DFT results

LaMnPN (No. 129)
functional: r²SCAN, for the best-conducting or the mean polarisation
remark: above a zero of ε1 at 1.06 eV that is too damped to count
energy ħω_pl of the lowest plasma resonance (highest-conductivity or mean polarisation): 14.05 eV

Nb3Mo2Ru (No. 164)
functional: r²SCAN, for the best-conducting or the mean polarisation
remark: above a zero of ε1 at 1.01 eV that is too damped to count
energy ħω_pl of the lowest plasma resonance (highest-conductivity or mean polarisation): 10.83 eV

B2 SnTe
functional: r²SCAN, for the best-conducting or the mean polarisation
remark: above a zero of ε1 at 1.31 eV that is too damped to count
energy ħω_pl of the lowest plasma resonance (highest-conductivity or mean polarisation): 15.55 eV

La3Cr2N6 (No. 139)
functional: r²SCAN, for the best-conducting or the mean polarisation
remark: above a zero of ε1 at 1.68 eV that is too damped to count
energy ħω_pl of the lowest plasma resonance (highest-conductivity or mean polarisation): 12.65 eV

η-Zr3V3N
functional: r²SCAN, for the best-conducting or the mean polarisation
remark: above a zero of ε1 at 1.44 eV that is too damped to count
energy ħω_pl of the lowest plasma resonance (highest-conductivity or mean polarisation): 17.37 eV

YPdZn (No. 62)
functional: r²SCAN, for the best-conducting or the mean polarisation
remark: above a zero of ε1 at 6.88 eV that is too damped to count
energy ħω_pl of the lowest plasma resonance (highest-conductivity or mean polarisation): 12.52 eV

Zr5Te6 (No. 164)
functional: r²SCAN, for the best-conducting or the mean polarisation
remark: above a zero of ε1 at 0.76 eV that is too damped to count
energy ħω_pl of the lowest plasma resonance (highest-conductivity or mean polarisation): 17.66 eV

Y2AgAl3 (No. 166)
functional: r²SCAN, for the best-conducting or the mean polarisation
remark: above a zero of ε1 at 3.19 eV that is too damped to count
energy ħω_pl of the lowest plasma resonance (highest-conductivity or mean polarisation): 13.77 eV